Simulation summary

Crystal; Space group; Theory; Result
YSc3As4; Cmmm; r2SCAN; "yttrium 4d density of states at the Fermi energy per eV per yttrium atom 0.12; scandium 3d density of states at the Fermi energy per eV per scandium atom 0.13; arsenic 4s density of states at the Fermi energy per eV per arsenic atom 0.00; arsenic 4p density of states at the Fermi energy per eV per arsenic atom 0.075"
LiCe4Ge4; Pnma, #62; r2SCAN; "cerium 5d density of states at the Fermi energy per eV per cerium atom 0.43; cerium 4f density of states at the Fermi energy per eV per cerium atom 0.36; germanium 4s density of states at the Fermi energy per eV per germanium atom 0.004; germanium 4p density of states at the Fermi energy per eV per germanium atom 0.082"
VS4I; P-1, #2; r2SCAN+rVV10; "vanadium 3d density of states at the Fermi energy per eV per vanadium atom 1.29; sulfur 3p density of states at the Fermi energy per eV per sulfur atom 0.10; iodine 5p density of states at the Fermi energy per eV per iodine atom 0.15"
Sc3Mg2Ni2; Cmmm, #65; r2SCAN; "scandium 3d density of states at the Fermi energy per eV per scandium atom 0.82; nickel 3d density of states at the Fermi energy per eV per nickel atom 0.28"
K4Ce3VO8; R-3m, #166; r2SCAN+U; "cerium 5d density of states at the Fermi energy per eV per cerium atom 0.011; cerium 4f density of states at the Fermi energy per eV per cerium atom 3.48; vanadium 3d density of states at the Fermi energy per eV per vanadium atom 0.20; oxygen 2p density of states at the Fermi energy per eV per oxygen atom 0.006"
Ir2CuSi; Fm-3m, #225; r2SCAN; "iridium 5d density of states at the Fermi energy per eV per iridium atom 0.36; copper 3d density of states at the Fermi energy per eV per copper atom 0.18; silicon 3p density of states at the Fermi energy per eV per silicon atom 0.085"
Y3Ni8Sn; R3m, #160; r2SCAN; "yttrium 4d density of states at the Fermi energy per eV per yttrium atom 0.47; nickel 3d density of states at the Fermi energy per eV per nickel atom 0.76; tin 5s density of states at the Fermi energy per eV per tin atom 0.034; tin 5p density of states at the Fermi energy per eV per tin atom 0.65"
Ti2TaMo; F-43m, #216; r2SCAN; "titanium 3d density of states at the Fermi energy per eV per titanium atom 0.92; tantalum 5d density of states at the Fermi energy per eV per tantalum atom 0.72; molybdenum 4d density of states at the Fermi energy per eV per molybdenum atom 0.73"
Y4PdSeS2; P2/m; r2SCAN; "yttrium 4d density of states at the Fermi energy per eV per yttrium atom 0.73; palladium 4d density of states at the Fermi energy per eV per palladium atom 0.091; selenium 4p density of states at the Fermi energy per eV per selenium atom 0.065; sulfur 3p density of states at the Fermi energy per eV per sulfur atom 0.064"
Cu3Pt3S8; R-3m; r2SCAN; "copper 3d density of states at the Fermi energy per eV per copper atom 0.39; platinum 5d density of states at the Fermi energy per eV per platinum atom 0.038; sulfur 3p density of states at the Fermi energy per eV per sulfur atom 0.18"
CaZnBi2; P4/nmm; r2SCAN+rVV10; "calcium 3d density of states at the Fermi energy per eV per calcium atom 0.16; zinc 3d density of states at the Fermi energy per eV per zinc atom 0.002; bismuth 6s density of states at the Fermi energy per eV per bismuth atom 0.010; bismuth 6p density of states at the Fermi energy per eV per bismuth atom 0.21"
LiIrAl2; Fm-3m, #225; r2SCAN; "iridium 5d density of states at the Fermi energy per eV per iridium atom 0.47; aluminum 3p density of states at the Fermi energy per eV per aluminum atom 0.40"